{"formula": "MgAl₂TeS₆", "sg": "C2/c", "xc": "r²SCAN + SOC", "r2SCAN band gap with spin-orbit coupling [eV]": 1.74}